First-principles data

According to r²SCAN+rVV10 with HSE06 band edges, Si on Al's site in dehydroxylated pyrophyllite (Al2Si4O11) (P-1) (in the growth that favours it most) has an E_form (EF at midgap) of 0.33 eV.
According to r²SCAN with HSE06 band edges, the point defect Vac_Sr in Sr6ZrO8 (No. 225) (in the growth regime where the defect forms most readily) has an E_form (EF at midgap) of 0.60 eV.
At the DFT (r2SCAN) level, the neutral point defect Vac_Cu in YCu2Si2 (No. 139) (under copper-rich conditions) shows an energy of formation of 1.3 eV.
According to r²SCAN with HSE06 band edges, F on O's site in Ge2ON2 (Cmc21) (in equilibrium with the phases into which the crystal would decompose) has a formation energy at the VBM for charge state +1 of -1.78 eV, a formation energy at the VBM for charge state -1 of 4.30 eV and a formation energy at the VBM for charge state -2 of 9.24 eV.